DFT results

Q: What does r²SCAN with a full core hole give for an O atom (neighbours Ga at 1.79 Å (which has 4 O), Ga at 1.79 Å (4 O); 2.98 Å from the defect) at an O vacancy (charge +2; the missing O was bonded to 2 In and 2 Zn; nearest metals Zn at 2.3 Å, Zn at 3.1 Å, In at 3.1 Å and In at 3.2 Å) in low-density amorphous InGaZnO4 (5.24 g/cm³) (1 eV broadening, energy scale calibrated to ZnO's measured peak) (remark: not checked against measurements; a learned potential made the glass)?
A: The absolute height of the 1st of 4 peaks in the oxygen K-edge absorption spectrum is 1.03 Mb, the O K-edge absorption cross section at the 2nd of 4 peaks is 0.83 Mb, the σ_abs at the 3rd of 4 O K-edge peaks is 0.45 Mb and the O K-edge NEXAFS peak height (absolute cross section, 4th of 4 peaks) is 0.47 Mb.